Calculated properties

hexagonal tantalum diboride by HSEsol → lowest optical-branch frequency at the BZ center (negative for an imaginary mode) 418.7 cm-1
zirconium disilicide in Cmmm by DFT-LDA → electronic density of states near the Fermi level (within about 0.2 eV) 0.331 states/eV per atom